Simulation summary

crystal, symmetry, case, functional, remark, result
monoclinic HfO2, "P21/c, no. 14", "substitutional Pd on the Hf site (PdHf), net spin moment: 1 μB for charge -3, 0 μB for charge -4", r2SCAN, it has rearranged away from the named sites, mass-weighted atomic displacement between the relaxed -3 and -4 charge states 13.13 amu^½ Å; maximum atomic displacement between charge states -3 and -4 1.13 Å
4H-SiC, "P63mc, no. 186", "Co interstitial (Co_i), spin magnetic moments of 2 and 1 μB in charge states +1 and 0, respectively, metastable in charge state +1", HISS, one charge is never the lowest (negative U), mass-weighted atomic displacement between the relaxed +1 and 0 charge states 1.98 amu^½ Å; maximum atomic displacement between charge states +1 and 0 0.22 Å
ZnGaInO4, "P2/m, no. 10", "substitutional Co on the Ga site (CoGa), ordered cations, spin moment of 4 μB in the 0 charge state and 3 μB in the -1 charge state", DD-r2SCAN, -, mass-weighted atomic displacement between the relaxed 0 and -1 charge states 2.36 amu^½ Å; maximum atomic displacement between charge states 0 and -1 0.17 Å
Si, -, "Te-vacancy complex (TeSi–VSi), net spin moment: 1 μB for charge +1, 2 μB for charge 0", HISS, the spin is unsure, mass-weighted atomic displacement between the relaxed +1 and 0 charge states 3.80 amu^½ Å; maximum atomic displacement between charge states +1 and 0 0.31 Å
monoclinic ZrO2, -, "H interstitial (H_i), spin magnetic moments of 1 and 0 μB in charge states 0 and -1, respectively, metastable in charge state 0", DD-r2SCAN, one charge is never the lowest (negative U), mass-weighted atomic displacement between the relaxed 0 and -1 charge states 2.89 amu^½ Å; maximum atomic displacement between charge states 0 and -1 0.57 Å
low quartz (SiO2), -, "oxygen–silicon divacancy (VO–VSi), spin magnetic moments of 0 and 1 μB in charge states +2 and +1, respectively, metastable in charge state +2", HSE06, a lower electronic state was found; it has rearranged away from the named sites; one charge is never the lowest (negative U); an unsure charge correction, mass-weighted atomic displacement between the relaxed +2 and +1 charge states 18.95 amu^½ Å; maximum atomic displacement between charge states +2 and +1 1.36 Å
β-Si3N4, "P63/m, no. 176", "nitrogen–silicon divacancy (VN–VSi), N sublattice position coordinated by 3 Si atoms, mean separation 1.73 Å, total spin magnetization 1 μB (charge state -2), 0 μB (charge state -3)", DD-r2SCAN, one charge is never the lowest (negative U), mass-weighted atomic displacement between the relaxed -2 and -3 charge states 1.32 amu^½ Å; maximum atomic displacement between charge states -2 and -3 0.14 Å
α-Al2O3, R-3c, "P on O's site, net spin 1 μB at charge +4 and 0 μB at charge +3", r2SCAN, it has rearranged away from the named sites; an unsure charge correction, mass-weighted atomic displacement between the relaxed +4 and +3 charge states 2.41 amu^½ Å; maximum atomic displacement between charge states +4 and +3 0.37 Å
hafnon (HfSiO4), -, "missing O atom (VO), net spin moment: 1 μB for charge +1, 0 μB for charge 0", DD-r2SCAN, one charge is never the lowest (negative U), mass-weighted atomic displacement between the relaxed +1 and 0 charge states 3.28 amu^½ Å; maximum atomic displacement between charge states +1 and 0 0.25 Å
diamond (C), -, "substitutional Cu atom (CuC), net spin moment: 3 μB for charge 0, 2 μB for charge -1", r2SCAN, -, mass-weighted atomic displacement between the relaxed 0 and -1 charge states 0.84 amu^½ Å; maximum atomic displacement between charge states 0 and -1 0.08 Å
GaN, -, "substitutional Li on the Ga site (LiGa), net spin moment: 3 μB for charge +1, 2 μB for charge 0", r2SCAN, the same atoms are lower as another defect; the spin is unsure; one charge would lose its carrier to a band, mass-weighted atomic displacement between the relaxed +1 and 0 charge states 0.73 amu^½ Å; maximum atomic displacement between charge states +1 and 0 0.09 Å
oxygen vacancy (V_O) close to the interface between amorphous HfO2 and amorphous InGaZnO4, -, "a-InGaZnO4 side, 4.1 Å from interface 2, local coordination 1 Ga + 3 In", HSE06, one site in one model; one charge is only metastable; the glass itself may hold the carrier; the defect moves or rebonds away from this site; a nearby site is lower; a lower state of another sort isn't counted; a lower structure may be missing; this method missed its lab check; includes rebonding, ΔQ between the relaxed geometries of charge states +2 and 0 15.3 amu^½ Å